harmonic transition-state theory on r²SCAN+rVV10//rev-vdW-DF2 run on reaction SiH2N(C(CH3)(NCH3))(CH3)* → Me-amd* + SiH2* on Sc/Si-terminated ScSi(010) (axes c < a < b), Me-amd: N,N'-dimethylacetamidinate (remark: the same calculation in rev-vdW-DF2 missed its lab check on barriers; the program warned about an electronic state) finished: log10 of the forward rate constant in s⁻¹ (200 °C) = 12.5, log10 of the forward rate constant in s⁻¹ (300 °C) = 12.5, log10 of the forward rate constant in s⁻¹ (400 °C) = 12.6, log10 of the backward rate constant in s⁻¹ (300 °C, per site at unit coverages) = 2.9
optB88-vdW//rev-vdW-DF2 run on CO/θ-CuAl2(001), Al-terminated surface, 1.46 nm² cell (remark: not checked against measurements; the surface itself rearranges; lies above a mixture of thinner and denser layers in rev-vdW-DF2) finished: mean adsorption energy per adsorbate (negative if bound) (2.7 per nm²) = -0.99 eV, mean adsorption energy per adsorbate (negative if bound) (9.6 per nm²) = -0.89 eV, mean adsorption energy per adsorbate (negative if bound) (16.4 per nm²) = -0.57 eV
RPBE on rescaled PBEsol geometries run on Ti(0001) surface (P6_3/mmc), unreconstructed (remark: not checked against measurements) finished: work function = 4.27 eV; vs observed: Ti (hcp, P63/mmc): work function 4.45 eV ((0001) face)
LAK + Landauer transport run on the fcc Cu(111) / bcc Mo(110) junction, the lowest in energy of 3 small samples, listed from the bottom up, matched at 10:8 surface cells, strained by up to 0.9%, each crystal's close-packed rows turned from the last one's by 6°, with about 50% of the atoms exchanged at random between the two interfacial planes (remark: the same calculation in r2SCAN missed its lab check on sharp joins of pure metals; the mixing is imposed, and needn't be stable) finished: specific resistance = 1.24 fΩ m², mean electron reflection probability = 57.9 %, Landauer conductance per area = 0.4680 ×10¹⁵ S/m²
optB88-vdW//rev-vdW-DF2 run on reaction Co(CO)3(NO)(g) → Co(s) + C(s) + 2 CO2(g) + 1/2 N2(g) (remark: this method missed its lab check, putting depositions too far uphill) finished: electronic reaction energy = -2.75 eV, reaction free energy with each gas at 1 bar (200 °C) = -3.40 eV, reaction free energy with each gas at 1 bar (300 °C) = -3.53 eV, reaction free energy with each gas at 1 bar (400 °C) = -3.66 eV
PBEsol on HSE06 geometries run on alpha-Al2O3, V_{Al}-N_{O} associate, charge -3, spin 1/2, about C1 symmetry, nucleus: O with 4 Al at 1.84 to 1.99 Å, 2.62 Å from the atom with the most spin finished: isotropic ¹⁷O hyperfine coupling a = -13.8 MHz, axial ¹⁷O hyperfine coupling b (A∥ = a + 2b) = -8.46 MHz, quadrupole coupling eQVzz/h of ¹⁷O = 1.99 MHz, net spin on the atom (in its Voronoi cell) = 0.051 electrons
HSE06 ΔSCF run on amorphous Al2O3 on amorphous SiO2, O atom (bonded to 4 Al at 1.75 to 2.28 Å; 2.1 Å from the defect's centre; 5.5 Å into the amorphous Al2O3 from the interface) at an O vacancy (charge +2; 4.4 Å into the amorphous Al2O3 from the interface) in a stack (remark: atoms' shifts narrowly missed their lab check; one small model of the interface; includes a wider rearrangement of the stack; not converged with the cell's size) finished: core-level O 1s binding-energy shift (relative to the same atom without the defect) = 1.06 eV
r²SCAN+rVV10 run on layered hexagonal AlN alloyed with Sc (25% of the cation sublattice), flat layers imposed, clamped to the wurtzite phase's (0001) plane at -3% biaxial strain, one quasi-random Al36Sc12N48 cell (remark: not checked against measurements) finished: lattice constant a = 3.124 Å, lattice constant c = 4.640 Å
RPBE//rev-vdW-DF2 run on MoO2Cl2* + SiI3* -> MoO2Cl* + SiClI3* on Si-terminated tetragonal MoSi2 (112) (remark: this method puts whole depositions too far uphill; the surface itself rearranges; an adsorbate has partly split) finished: reaction energy (each species adsorbed separately) = -0.78 eV
harmonic transition-state theory on RPBE//rev-vdW-DF2 run on RuO(OH)* + H* → RuO* + H2O* step on the (0001) surface of Ru (remark: the saddle is only one stage's, and another may be higher; DFT didn't follow the whole path; the saddle is mainly another motion than the bond's breaking) finished: log10 of the forward rate constant in s⁻¹ (200 °C, per site at unit coverages) = 1.6, log10 of the forward rate constant in s⁻¹ (300 °C, per site at unit coverages) = 3.8, log10 of the forward rate constant in s⁻¹ (400 °C, per site at unit coverages) = 5.3, log10 of the backward rate constant in s⁻¹ (300 °C, per site at unit coverages) = 6.4
ωB97M-V/SMD//B3LYP-D4 run on the aqueous cleavage of the Si-N bond of Si(NH2)(OH)2-NH2 (a cluster model of silicon nitride) by H3PO4, 3 further explicit waters, etchant at 1 mol/L, associative path (remark: this method missed its lab check) finished: Gibbs energy of the reactant complex relative to the separated reactants (25 °C) = -15.8 kJ/mol, Gibbs energy of the first transition state relative to the separated reactants (Si-O forms, 25 °C) = 4.5 kJ/mol, Gibbs energy of the first intermediate relative to the separated reactants (adduct, 25 °C) = -31.8 kJ/mol, Gibbs energy of the second transition state relative to the separated reactants (2 H transfers, 25 °C) = -10.4 kJ/mol, Gibbs energy of the second intermediate relative to the separated reactants (adduct, 25 °C) = -65.6 kJ/mol, Gibbs energy of the third transition state relative to the separated reactants (Si-N breaks, 25 °C) = -31.1 kJ/mol
B2GP-PLYP-D3(BJ)//ωB97X-D3(BJ) run on gas-phase dissociative ionization e⁻ + MoCp2(NH2)2 → MoCp2(NH2) + NH2⁺ + 2 e⁻ (remark: not checked against measurements) finished: thermochemical threshold energy at 0 K = 13.24 eV
optB88-vdW//rev-vdW-DF2 run on the reaction 1/2 NiSi(s) + SiH2I2(g) → 1/2 NiSi2(s) + 1/2 SiI4(g) + H2(g) (remark: not checked against measurements) finished: electronic reaction energy = -0.04 eV, reaction free energy with each gas at 1 bar (200 °C) = -0.22 eV, reaction free energy with each gas at 1 bar (300 °C) = -0.26 eV, reaction free energy with each gas at 1 bar (400 °C) = -0.29 eV
B2GP-PLYP-D3(BJ)//ωB97X-D3(BJ) run on gaseous TiCl2(NEt2)⁻, triplet, anion of: dichloro(diethylamido)titanium (remark: the singlet is spin-contaminated, so the true gap may differ much) finished: electronic energy of the singlet relative to the triplet = 0.30 eV
DFT-LDA run on polar Pca2₁ phase of Hf0.5Zr0.5O2 with 6.25 cat.% Y and compensating vacancies on 1.56% of O sites, (001) film at -2% biaxial strain, one quasi-random Hf15Zr15Y2O63 cell (remark: not checked against measurements) finished: calculated band gap (counting any defect levels) = 3.35 eV
RPBE-D3//r²SCAN+rVV10 run on 1,3-dimethylimidazol-2-ylidene adsorbed on α-cristobalite SiO2(101) with 4.9 single silanols per nm², coverage 0.61 per nm², reacted: C5H9N2 (with H from the surface, unbound) (remark: the same calculation in r2SCAN+rVV10 missed its lab check) finished: reactive adsorption energy from the gas (negative if exothermic) = -1.74 eV
transition-state theory on rev-vdW-DF2//r²SCAN+rVV10 run on amorphous Si3N4 with 4.3 NH2 and 4.3 NH per nm², reaction [C5H7O2]* + Ru(cymene)(chd) → [C5H7O2]Ru(cymene)* + chd (Ru(cymene)(chd) = (1,3-cyclohexadiene)(p-cymene)ruthenium) at a full inhibitor layer of acetylacetone (enol) (bound by Hacac + NH2* → C5H7O2* + NH3; 3.4 per nm²), less one molecule per cell,, 1.16 nm² cell, gas at 10 Pa (remark: not checked against measurements; a spectator ligand has slipped on or left its metal; crowded by its periodic images; from a constrained structure, not a true saddle; its edge-sharing tetrahedra may be unusually reactive; one patch of a glass that a learned potential made; the products lie above the transition state; the slab has a lower form; with estimated vibrations) finished: log10 of the net rate per site in s⁻¹, ignoring competing reactions (150 °C) = -24.5, log10 of the net rate per site in s⁻¹, ignoring competing reactions (250 °C) = -19.9, log10 of the net rate per site in s⁻¹, ignoring competing reactions (350 °C) = -16.7
DD-RSH-CAM run on rutile SnO2 (P4_2/mnm), W_{i} defect (remark: a lower state may be missing; a charge may not be stable; the guest may have taken a host atom's site; this method missed its lab check on levels) finished: zero phonon line (hole capture at charge +4) = 2.14 eV, relaxation energy (hole capture at charge +4) = 2.21 eV, mean phonon energy (hole capture at charge +4) = 50 meV, classical barrier to nonradiative capture (hole capture at charge +4) = 0.00 eV
PBE0-D3(BJ)//ωB97X-D3(BJ) run on CuFCl → CuCl + F (gas phase) (remark: not checked against measurements) finished: bond dissociation energy at 0 K = 3.34 eV
rev-vdW-DF2 run on CH3NH2 adspecies on the Si termination of CoSi2(111) (remark: this method missed its lab check on binding energies) finished: harmonic free energy of adsorption at 10 Pa (200 °C) = 0.09 eV, harmonic free energy of adsorption at 10 Pa (300 °C) = 0.34 eV, harmonic free energy of adsorption at 10 Pa (400 °C) = 0.58 eV
r²SCAN-D4//ωB97X-D3(BJ) run on the gas-phase dissociation Ti(NH2)4 → Ti(NH2)3 + NH2 (remark: not checked against measurements) finished: bond dissociation energy at 0 K = 3.65 eV
TASK on r²SCAN geometries run on C-substituted SiGe (F-43m, 3.7% C occupancy on the Si site, 8.7×10²⁰ cm⁻³), ordered alloy, periodic array of neutral dopants, at the undoped r2SCAN lattice, no spin-orbit coupling (remark: not checked against measurements) finished: band velocity relative to the undoped band's (corrected for the array's band folding, conduction band, at the level that one electron per dopant would reach) = 0.87, spectral weight kept by the unfolded band (conduction band, at the level that one electron per dopant would reach) = 85 %, share of the band on C (conduction band, at the level that one electron per dopant would reach) = 6.2 %, share of the band on the replaced atom before doping (conduction band, at the level that one electron per dopant would reach) = 1.7 %
LAK on r²SCAN geometries run on amorphous In-Ga-Zn-O (In:Ga:Zn = 1:4:1), O atom (neighbours Ga at 1.83 Å (which has 4 O), Ga at 1.86 Å (4 O); H at 2.22 Å; 2.22 Å from the defect) at interstitial H (charge 0; as H on metal; nearest metals Zn at 1.7 Å, Ga at 2.1 Å, Ga at 2.6 Å, Ga at 2.7 Å and Ga at 3.1 Å) (remark: a learned potential made the glass; this form is never the stable one in HSE06) finished: net s spin on the atom (in its PAW sphere) = 0.004 electrons, net p spin on the atom (in its PAW sphere) = 0.082 electrons
transition-state theory on r²SCAN+rVV10 (no better than guessing on published processes) run on pristine Cu(111) compared to a-SiO2 with a surface OH density of 4.1 per nm², initial uptake of (cyclopentadienyl)tris(dimethylamido)hafnium after the inhibitor (dimethylamino)trimethylsilane (100 Pa; a layer with a one-molecule gap in each cell wherever it stays), precursor at 10 Pa (remark: this method missed its lab check on sticking probabilities; first steps on ideal surfaces, not a film's selectivity; one patch of a glass that a learned potential made; the slab has a lower form; this approach missed its lab check on selectivity; uptake on Cu(111) may be too high; uptake on SiO2 is rough) finished: log10 of the uptake rate on Cu(111) over that on SiO2 (150 °C) = 1.5, log10 of the uptake rate on Cu(111) over that on SiO2 (250 °C) = 2.5
ωB97M-V//ωB97X-D3(BJ) run on gaseous Si(iPr)Cl2, name: dichloro(isopropyl)silicon finished: change in the cation's energy on relaxing from the neutral's geometry = -1.10 eV, change in the anion's energy on relaxing from the neutral's geometry = -0.91 eV
optB86b-vdW on r²SCAN geometries run on Mo2C (Pbcn), V_{Mo}⁰ defect, rich limits set by the pure elements or spontaneous vacancies, ignoring other compounds (remark: not checked against measurements) finished: formation energy (Mo-rich) = 2.77 eV, formation energy (C-rich) = 2.49 eV
ωB97M-V/SMD//B3LYP-D4 with no outer waters run on aqueous conversion of [Zr(C2H3O2)(OH)3(H2O)2] (distorted octahedral, singlet, ligand bound by 1 carboxyl O) to [Zr(C2H3O2)(OH)3(H2O)2] (pentagonal bipyramidal, singlet, ligand bound by 2 carboxyl O), ligand, in any protonation state: acetate (remark: not checked against measurements) finished: standard Gibbs energy change at 25 °C = 5.6 kJ/mol
HSE run on wurtzite ZnO (P63mc), Cu on Zn's site next to interstitial H, charge +1, spin 1/2, about Cs symmetry, nucleus: Zn with 4 O at 1.97 to 2.02 Å, 3.56 Å from the atom with the most spin (remark: the isotropic part lacks core polarization) finished: isotropic ⁶⁷Zn hyperfine coupling a = 0.71 MHz, axial ⁶⁷Zn hyperfine coupling b (A∥ = a + 2b) = 0.66 MHz
r²SCAN-D4//ωB97X-D3(BJ) run on AlOF → AlF + O (gas phase) (remark: not checked against measurements) finished: bond dissociation energy at 0 K = 4.34 eV
r²SCAN run on Mg on Hf's site in a stack of monoclinic HfO2(010) between Mo(110) electrodes with 5.6 more O per nm², 3.2 Å from the electrode's outer plane at interface 1, in the monoclinic HfO2, at a site bonded to 7 O, 9.4×10¹³ per cm² (remark: one site in one model; not checked against measurements) finished: formation energy at the electrode's Fermi level (against hcp Mg and hcp Hf) = 2.21 eV
LAK on r²SCAN geometries run on amorphous In-Ga-Zn-O (In:Ga:Zn = 4:1:1), O atom (bonded to 3 In; 3.60 Å from the defect) at an O vacancy (charge +2; the missing O was bonded to 3 In and 1 Zn; nearest metals In at 2.3 Å, In at 2.4 Å, In at 2.4 Å, Zn at 2.7 Å and Ga at 3.6 Å) (remark: such values missed their lab check; a learned potential made the glass; includes a lasting rearrangement of the glass) finished: quadrupole coupling C_Q of ¹⁷O = 4.96 MHz
HSE run on baddeleyite-type HfO2, W_{i} defect, charge -1, spin 1/2, about C1 symmetry, nucleus: Hf with 7 O at 2.04 to 2.23 Å, 5.24 Å from the atom with the most spin (remark: hardly checked against measurements for such a metal; the isotropic part lacks core polarization) finished: principal ¹⁷⁷Hf hyperfine value (smallest in size) = 11.1 MHz, principal ¹⁷⁷Hf hyperfine value (middle in size) = 11.5 MHz, principal ¹⁷⁷Hf hyperfine value (largest in size) = 14.4 MHz